Within RPBE on r2SCAN geometries, Zn diffusion via vacancies in titanium diboride in P6/mmm (on Ti's site, paired with a vacancy of Ti, rich limits set by the pure elements or spontaneous vacancies, ignoring other compounds) (remark: the same calculation in r2SCAN missed its lab check; may not be converged with the cell's size; an upper bound; diffusion in real samples may be far faster) is found to have an activation energy of diffusion with equilibrium vacancies (Ti-rich) of 9.84 eV and an activation energy of diffusion with equilibrium vacancies (B-rich) of 6.74 eV.
Within RPBE on r2SCAN geometries, Ir diffusion via vacancies in ruthenium monoaluminide in Pm-3m (on Al's site, paired with a vacancy of Al, rich limits set by the pure elements or spontaneous vacancies, ignoring other compounds) (remark: the same calculation in r2SCAN missed its lab check; an upper bound; the vacancy wasn't relaxed in its final electronic state; diffusion in real samples may be far faster) is found to have an activation energy of diffusion with equilibrium vacancies (Ru-rich) of 5.03 eV and an activation energy of diffusion with equilibrium vacancies (Al-rich) of 6.30 eV.